Computed values

1. hydroxylated monoclinic ZrO2(-111), with 4.5 bridging OH per nm², reaction [C4H9S]* + Hf(NMe2)4 → NMe2* + [C4H9S]Hf(NMe2)3 (Hf(NMe2)4 = tetrakis(dimethylamido)hafnium) at a full inhibitor layer of butanethiol (bound by BuSH + OH* → C4H9S* + H2O; 3.0 per nm²), less one molecule per cell,, 1.33 nm² cell, gas at 10 Pa: transition-state theory on r2SCAN+rVV10 (remark: not checked against measurements; no saddle was found; the adsorbed product is only the whole precursor, with a bridging ligand; the products lie above the transition state; with estimated vibrations) log10 of the net rate per site in s⁻¹, ignoring competing reactions (150 °C) -4.9, log10 of the net rate per site in s⁻¹, ignoring competing reactions (250 °C) -3.4, log10 of the net rate per site in s⁻¹, ignoring competing reactions (350 °C) -2.3
2. lone Ru adatom on 3% biaxially compressed Cu(100): DFT-PBEsol (remark: not checked against measurements) hopping diffusion barrier in the easiest direction 0.833 eV, barrier for exchange with a surface atom 0.838 eV
3. monoclinic hafnium oxide (P2_1/c), interstitial ruthenium atom, spin magnetic moments of 2 and 1 μB in charge states +2 and +1, respectively: DFT-r2SCAN (remark: the spin is unsure; the host also self-traps holes; such barriers missed their lab check, and real ones can be far lower) classical capture barrier from the configuration-coordinate curves (hole capture at charge +1) 0.43 eV, Marcus capture barrier (hole capture at charge +1) 0.42 eV
4. clean W(110), surface W atom (bonded to 10 W, and to C and W of the adsorbate; 0.2 Å above the adsorbate-free surface's top heavy atom; one of 3 alike) beside reacted W(CO)6 (split into C5O5W (on W) and CO (on W)), adsorbate coverage of 0.88 per nm²: RPBE ΔSCF on r2SCAN+rVV10 geometries (remark: its lab check passed, but had no case like this; other products may be lower) core-level W 4f7/2 binding energy (from the Fermi level, calibrated to one measured line) 31.32 eV, core-level W 4f7/2 binding-energy shift (relative to the substrate's own line) -0.07 eV
5. hafnium silicate (I4_1/amd), hafnium vacancy, charge -3, spin 1/2, about Cs symmetry, nucleus: Si with 4 O at 1.60 to 1.69 Å, 1.69 Å from the atom with the most spin: DFT-HSE06 (remark: this charge is never the stable one; the isotropic part lacks core polarization) isotropic ²⁹Si hyperfine coupling a 33.0 MHz, axial ²⁹Si hyperfine coupling b (A∥ = a + 2b) -0.98 MHz
6. amorphous In-Ga-Zn-O (In:Ga:Zn = 1:3:6), Zn atom (neighbours O at 1.90, 1.93, 1.99 and 2.06 Å; nearest metal Ga at 2.71 Å; 4.25 Å from the defect) at an O vacancy (charge +1; the missing O was bonded to 2 Ga and 2 Zn; nearest metals Ga at 1.9 Å, Zn at 2.4 Å, Zn at 2.4 Å, Ga at 2.7 Å and Ga at 3.5 Å): HSE06 on r2SCAN geometries (remark: not checked against measurements; a learned potential made the glass; the isotropic part lacks core polarization; this form is never the stable one in HSE06) isotropic ⁶⁷Zn hyperfine coupling 5.1 MHz, principal ⁶⁷Zn hyperfine value (smallest in size) 4.6 MHz, principal ⁶⁷Zn hyperfine value (middle in size) 4.8 MHz, principal ⁶⁷Zn hyperfine value (largest in size) 5.9 MHz
7. OH-terminated α-cristobalite SiO2(101) bearing 4.9 single Si–OH groups per square nanometer, C atom (in C8H13HfO; bonded to H, 2 C and Hf; one of 4 alike) of the adsorbed product of the step O-H* + Hf(MeCp)2Me(OMe) → O-Hf(MeCp)Me(OMe)* + MeCpH, adsorbate coverage of 0.61 per nm²: PBEsol ΔSCF on r2SCAN+rVV10 geometries (remark: its lab check passed, but had no case like this; the product may have lower forms) core-level C 1s binding energy (from the vacuum level of the adsorbate-free surface, calibrated to one measured line) 290.10 eV
8. amorphous In-Ga-Zn-O (In:Ga:Zn = 1:1:2), In atom (neighbours O at 2.04, 2.09, 2.14, 2.22 and 2.27 Å; nearest metal Ga at 2.99 Å; 2.83 Å from the defect) at interstitial H (charge +1; as a hydroxyl; nearest metals In at 2.5 Å, In at 2.6 Å, Zn at 2.7 Å, In at 2.8 Å and Zn at 2.8 Å): r2SCAN ΔSCF (remark: not checked against measurements; a learned potential made the glass; without the cell's charged background, about 0.2 eV higher per unit of positive charge) core-level In 3d binding-energy shift (relative to its element's mean in the defect-free film) 0.24 eV
9. amorphous form of InGaZnO4, Ga atom (bonded to 4 O; 3.71 Å from the defect) at an O vacancy (charge +2; the missing O was bonded to 2 In, 1 Ga and 1 Zn; nearest metals Zn at 2.5 Å, In at 2.5 Å, Ga at 2.7 Å, In at 2.8 Å and Zn at 3.1 Å): DFT-r2SCAN (remark: such values missed their lab check; a learned potential made the glass) quadrupole coupling C_Q of ⁷¹Ga 20.9 MHz, field-gradient asymmetry η 0.63
10. missing oxygen atom in amorphous In-Ga oxide with an In-to-Ga atomic ratio of 1:5, 180-atom supercell, sample 1: DD-PBE0 + transition-state theory with r2SCAN prefactors (remark: a learned potential made the glass; not checked against measurements) activation energy of the defect's diffusivity (charge +2, 100 to 400 °C) 1.62 eV, log10 of the diffusivity's Arrhenius prefactor in cm²/s (charge +2, 100 to 400 °C) -1.7
11. CH2C(O)O adsorbed on Ir(111): rev-vdW-DF2 net Bader charge on the adsorbate -0.69 e, work function change on adsorption (one adsorbate per 1.03 nm²) -0.13 eV, highest harmonic wavenumber of the adsorbate 3093 cm-1
12. Ni(111) slab, initially bare, with S surface coverage of 1.6 atoms per square nanometre, 0.62 nm² surface cell: RPBE//r2SCAN+rVV10 (remark: its electronic state is in doubt; r2SCAN+rVV10 missed its lab check on level shifts) work function 5.03 eV, change in work function from the unmodified surface 0.11 eV
13. gaseous benzene (C6H6), C atom (bonded to H and 2 C; one of 6 alike), free gas-phase molecule: r2SCAN+rVV10 bond length C-H 1.08 Å, bond length C-C 1.39 Å
14. gas-phase reaction RuCp2 + H2 → RuCpH + CpH: ωB97M-V//PBE0-D3(BJ) (remark: not checked against measurements) reaction enthalpy at 298 K 356.6 kJ/mol, Gibbs energy of reaction at 298 K and 1 bar 327 kJ/mol, Gibbs energy of reaction at 500 K and 1 bar 307 kJ/mol, Gibbs energy of reaction at 700 K and 1 bar 288 kJ/mol
15. the reaction Mo(N(CH3)2)4* → Mo(CH3NCH2)(N(CH3)2)3* + H* on Mo(110) precovered with 9.1 C per nm², 1.75 nm² cell: r2SCAN+rVV10//rev-vdW-DF2 (remark: the same calculation in rev-vdW-DF2 missed its lab check on clean surfaces' barriers; the layer has a lower arrangement that the search missed; the surface itself rearranges; counts from the reactant's rearranged layer; may include a further rebuilding of the surface; the clean surface's value is doubtful; the clean surface's cell may differ in width) energy of the transition state less that on the clean surface, both relative to the gas -0.22 eV
16. process e⁻ + SiF(NH2)3 → SiF(NH2)2⁻ + NH2 (DEA, gas phase): r2SCAN-D4//ωB97X-D3(BJ) (remark: not checked against measurements) thermochemical threshold energy at 0 K 3.68 eV
17. thallium (Fm-3m), structure optimized with r2SCAN: r2SCAN+SOC + Boltzmann transport with a constant mean free path (remark: not checked against measurements; the lattice has imaginary phonons at 295 K in one or more functionals) transverse orbital magnetoresistance Δρ/ρ (averaged over three axes, with field times mean free path at 100 T nm) 0.69 %, transverse orbital magnetoresistance Δρ/ρ (averaged over three axes, with field times mean free path at 1000 T nm) 16 %, longitudinal orbital magnetoresistance Δρ/ρ (averaged over three axes, with field times mean free path at 100 T nm) 0.23 %, longitudinal orbital magnetoresistance Δρ/ρ (averaged over three axes, with field times mean free path at 1000 T nm) 5.5 %
18. CuAl2 (I4/mcm), C-H pair (interstitial C and interstitial H), θ phase structure, 96-site supercell, 3.86 Å apart, sharing 1 host neighbour, C beside 5 Al, H beside 2 Al: DFT-r2SCAN change in the relaxation volume on pairing -1.5 Å³, largest displacement of a host atom 0.46 Å, Bader charge of C -2.86 e, shortest C-Al distance 1.95 Å, Bader charge of H -0.89 e, shortest H-Al distance 1.66 Å
19. pair of neutral Ga and Tc atoms in vacuum, lowest-energy state found, μ > 0 for Tc(δ+) polarity: scalar-relativistic r2SCAN dipole moment (0.7 Å apart) 4.69 D, dipole moment (0.8 Å apart) 4.96 D, dipole moment (0.9 Å apart) 4.81 D, dipole moment (1 Å apart) 4.38 D, dipole moment (1.1 Å apart) 3.87 D, dipole moment (1.2 Å apart) 3.38 D
20. amorphous Ga-Zn-O with Ga:Zn = 1:1, Zn atom (bonded to 4 O; 2.80 Å from the defect) at interstitial H (charge -1; as a hydroxyl; nearest metals Ga at 2.3 Å, Zn at 2.5 Å, Zn at 2.8 Å, Zn at 2.9 Å and Zn at 3.0 Å): DFT-r2SCAN (remark: such values missed their lab check; a learned potential made the glass; metals trap two of the electrons, and in HSE06 such forms are almost never as stable as charge +1; includes a lasting rearrangement of the glass) quadrupole coupling C_Q of ⁶⁷Zn 22.1 MHz, field-gradient asymmetry η 0.20
21. Gd-doped m-Hf0.5Zr0.5O2 (P21/c), 6.25 cat% Gd, with 1.56% compensating O vacancies, in-plane lattice fixed to the polar phase's (001) plane at 0% biaxial strain, most stable orientation of this phase, one Hf15Zr15Gd2O63 special quasirandom structure: DFT-r2SCAN (remark: not checked against measurements) mean static permittivity (at fixed strain) 18.6, static permittivity normal to the film (at fixed strain, with its long axis along the film's normal and its twofold axis in the film's plane) 16.0, mean optical permittivity 4.65, lowest principal static permittivity (at fixed strain) 15.7, middle principal static permittivity (at fixed strain) 19.9, highest principal static permittivity (at fixed strain) 20.3
22. gas-phase ion-pair formation e⁻ + Sn(OH)(dmap) → Sn(OH)⁻ + dmap⁺ (rearranged) + e⁻, dmap: 1-dimethylamino-2-propoxo: B2GP-PLYP-D3(BJ)//ωB97X-D3(BJ) (remark: not checked against measurements) thermochemical threshold energy at 0 K 8.23 eV
23. bilayer of WSSe (S-W-Se from the bottom) on MoSSe (S-Mo-Se from the bottom) midway between AbA BaB and AbA CbC stacking, site letters run upward, cations lowercase and anions uppercase, layers constrained to equal in-plane lattice constants: HSE06-D3(BJ) on r2SCAN+rVV10 geometries (remark: not checked against measurements; sensitive to the layer spacing, which this method didn't relax) energy relative to AbA BaB stacking 34.95 meV per unit cell
24. Si(001)(2×1)-Cl, band of the antisymmetric Si-Cl stretch of Cl bonded to Si (2 modes per cell) at the reacting site after the step SiCl2(g) + Cl* → SiCl3* (at a surface Ge atom next to Ge), cell area 2.4 nm²: r2SCAN+rVV10 (remark: the product may have lower forms) harmonic wavenumber (intensity-weighted mean) 591 cm-1
25. Si vacancy with added H near the interface of SiO2 on the polar faces of 4H-SiC, 3.2 Å into the 4H-SiC from its (0001) silicon-face interface with SiO2 (interface 1): DFT-HSE06 (remark: one site in one model; the defect moves or rebonds away from this site; not checked against measurements) binding energy (positive if bound) relative to interstitial H 7.0 Å into the 4H-SiC (Fermi level at mid-gap of 4H-SiC) 3.52 eV
26. tantalum nitride (P-62m), interstitial fluorine (F_i) diffusion, migration through the N site with F kicking out its occupant, in the [001] direction of maximum diffusivity: r2SCAN+rVV10 + harmonic transition-state theory on rescaled r2SCAN geometries and vibrations (remark: not checked against measurements; a lower path may have been missed) log10 of the diffusivity in m²/s (100 °C) -67.8, log10 of the diffusivity in m²/s (400 °C) -40.2, log10 of the diffusivity in m²/s (800 °C) -27.4, activation energy of diffusion (Arrhenius slope at 400 °C) 4.59 eV, log10 of the diffusion prefactor D0 in m²/s (400 °C) -5.8
27. rutile TiO2, (111) film strained 50% of the way to the lattice of SnO2, space group Cc, the ideal rutile cell's axes a ≤ b: DFT (LDA) (remark: not checked against measurements; undoped rutile TiO2 comes out much too soft) mean polar displacement of Ti along a 0.035 Å, mean polar displacement of Ti along b 0.035 Å, mean polar displacement of Ti along c 0.052 Å
28. H-terminated Ge(110) (apart from the reaction site), band of the symmetric Ge-H stretch of GeH3 bonded to Ge (one mode per cell) at the reacting site after the step GeH4(g) → GeH3* + H* (at two bonded surface atoms (bare Ge and bare Ge)), cell area 1.4 nm²: r2SCAN+rVV10 (remark: not checked against measurements; this method's intensities are noisy on Si and Ge, and weak ones by twofold or more; the product may have lower forms) infrared intensity (per cell, field normal to the surface) 44 km/mol
29. the reaction cyclo[CCHCHCHCH]* → CHCHCHCHC* on Co(0001): optB88-vdW//rev-vdW-DF2 (remark: the same calculation in rev-vdW-DF2 missed its lab check) activation barrier from the adsorbed reactant 0.46 eV
30. gaseous CoO(OH), name: hydroxooxocobalt: binary-encounter-Bethe (BEB) theory on Hartree-Fock orbitals with an ωB97M-V threshold (remark: not checked against measurements; its ionization threshold is unsure; Hartree-Fock's electronic state may differ from DFT's) electron-impact ionization rate coefficient (Maxwellian electrons, kT = 2 eV) 5.8e-17 m³/s, electron-impact ionization rate coefficient (Maxwellian electrons, kT = 3 eV) 6.2e-16 m³/s, electron-impact ionization rate coefficient (Maxwellian electrons, kT = 5 eV) 5e-15 m³/s, electron-impact ionization rate coefficient (Maxwellian electrons, kT = 10 eV) 3.1e-14 m³/s
31. bixbyite-structure In2O3(111) surface hydroxylated with 3.4 bridge-bonded OH per nm², reaction O-H* + GaEt3 → O-GaEt2* + C2H6 (first ligand exchange), 1.78 nm² surface cell: r2SCAN+rVV10 (remark: this method missed its lab check on barriers) activation barrier (from the adsorbed state) 0.95 eV, transition-state energy (relative to the separated reactants) -0.69 eV, reverse barrier (from the adsorbed products) 1.80 eV, overall barrier (largest rise from any state to a later one, desorption included) 0.95 eV
32. amorphous Al2O3 with 7.2 F/nm², reaction Al(hfac)2* + F* → Al vacancy + AlF(hfac)2(g) at a top Al atom (originally bonded to 2 O and 2 F), 1.11 nm² surface cell: RPBE//r2SCAN+rVV10 (remark: not checked against measurements; a state may be metastable; crowded by its periodic images; one patch of a glass that a learned potential made; the surface is metastable, as it has a lower form) desorption energy of the etch product 0.07 eV